Within r²SCAN-D4/SMD//B3LYP-D4 with no outer waters, ligand exchange between [WO₂F(OH)₂(H₂O)]⁻ and HF yielding [WO₂F₂(OH)(H₂O)]⁻ and H₂O in aqueous solution (remark: not checked against measurements, and ωB97M-V/SMD's mean absolute error on binding constants is 8.1 log units) is found to have a log10 equilibrium constant (25 °C) of 8.6.
Within ωB97X-D3(BJ) (ωB97X-V for some structures), the gas-phase reaction WCl5 + Si(NH2)4 → W(NHSi(NH2)3)Cl4 + HCl (second reactant: a molecular model of an amino group; surface modeled: silicon nitride) (remark: another of the model's groups binds in the highest saddle, which may lie too low) is found to have a transition-state entropy at 298 K and 1 bar (relative to the separated reactants, doublet path, step 2 of 2) of -191.6 J/(mol K) and a zero-point contribution to the transition-state enthalpy (relative to the separated reactants, doublet path, step 2 of 2) of 7.0 kJ/mol.
the gas-phase reaction Si(CH3)2(N(CH3)2)2 + SiF(OSiH3)3 → SiF(CH3)2(N(CH3)2) + Si(OSiH3)3(N(CH3)2) (second reactant: a molecular model of a fluoride; surface modeled: silica) was studied in r²SCAN-D4//ωB97X-D3(BJ) (remark: not checked against measurements), where its singlet TS enthalpy relative to isolated reactants (T = 298 K) equals 63.5 kJ mol⁻¹.
Within DFT-r2SCAN, the (1 1 1) face of cubic Mo (molybdenum) [No. 229] (Mo atom 1.42 Å beneath the top atom of a relaxed 1×1 slab, 15.5 Å thick, cleaved across a 0.91 Å interlayer gap) is found to have a vertical shift from the bulk lattice site (positive towards the vacuum) of 0.13 Å, a lateral atomic relaxation from the bulk-truncated position of 0.00 Å, a Bader charge of 0.15 e and a shortest Mo-Mo interatomic distance of 2.669 Å.
Within DFT-HSE06, the B–Fe complex (B_Si–Feᵢ) in diamond cubic elemental silicon (charge 0, spin 3/2, about C3v symmetry, nucleus: Si with 1 B at 2.07 Å and 3 Si at 2.39 Å, 4.33 Å from the atom with the most spin) is found to have a site spin magnetisation (Voronoi-cell integration) of 0.012 electrons, an atomic s spin population ρ_s (PAW sphere) of 0.005 electrons and a p contribution to the site's PAW-sphere spin magnetisation of 0.006 electrons.
the reaction Cu(cyclo[CH2CH2CHCHCH2CHCHCH])(hfac)* → Cu(hfac)* + cyclo[CH2CH2CHCHCH2CHCHCH]* on Cu(111) (hfac: hexafluoroacetylacetonate) was studied in harmonic transition-state theory on rev-vdW-DF2 (remark: this method missed its lab check on barriers; no saddle, as the path falls straight to the products), where its log10(k_f/s⁻¹) at 200 °C equals 11.7, its log10(k_f/s⁻¹) at 300 °C equals 11.7, its log10(k_f/s⁻¹) at 400 °C equals 11.8 and its base-10 logarithm of the per-site reverse rate constant in s⁻¹ at 300 °C and unit coverages equals 12.7.
the reaction CH2OH* → CHOH* + H* on Pt(111) was studied in RPBE//rev-vdW-DF2, where its intrinsic activation energy of the surface step, from the adsorbed reactant equals 0.65 eV.
Within PBE0-D3(BJ)/SMD//B3LYP-D4, the aqueous-phase reaction in which H₂O₂ oxidizes the Si-H bond of a Si(GeH₃)₃-H cluster used to model SiGe (explicit solvation by 3 extra waters, 1 molar etchant, oxidation in more than one elementary step) (remark: this method missed its lab check) is found to have a Gibbs free energy of activation ΔG‡ at 25 °C for the greatest climb from the reactants or any previously reached minimum of 133.0 kJ mol⁻¹ and a decadic logarithm of the Eyring–Polanyi rate per bond in s⁻¹ at 25 °C with etchant at 1 mol dm⁻³ of -10.5.